First-principles data

Nb2V4InSn [P4/mmm] / DFT-r2SCAN / largest atomic moment: 2.09 μB / magnetisation: 0.00 T / size of the spin polarisation at Fermi level: 0.00 % / lead of parallel spins over the best other order: -283 meV per magnetic atom